Computed values

Crystal; System; Functional; Remark; Bader charge of F (ground state) [e]; Bader charge of F (with the core hole, counting its charge) [e]; Adsorbate's gain of Bader electrons with the core hole (which overstates the charge transfer); Range of the initial-state F 1s shifts over the like atoms (highest less lowest) [eV]
a-InGaZnO₄ (6.9 OH/nm²); "F atom (bonded to B; one of 2 alike) of intact adsorbed BF3, adsorption density 0.86 nm⁻²"; r²SCAN on r²SCAN+rVV10 geometries; "one small patch, and a learned potential made the glass; the surface is metastable, as it has a lower form; partly dissociated, with a bond stretched by over 18%; a bond of the surface opens"; -0.84; -0.01; 0.14; 0.32